r²SCAN run on initially clean Cu(111) with 18.2 H atoms added per nm², recoil ejection of CuH from the surface, outward-normal kick to the whole CuH group incl. shared ligands, 9 Cu-Cu, 2 Cu-H and 2 H-Cu bonds to the surface, Cu 0.85 Å below the highest atom, 0.66 nm² cell, 0 K finished: mean copper-copper bond length to the surface before the kick = 2.54 Å, mean Cu-H bond length between it and the substrate before the kick = 1.69 Å, mean H-Cu bond length between it and the substrate before the kick = 1.69 Å, pre-kick Cu-H bond length in the group = 1.69 Å, total QTAIM charge of the group prior to recoil = 0.02 e, q(Cu) of the kicked atom (Bader partitioning, before recoil) = 0.25 e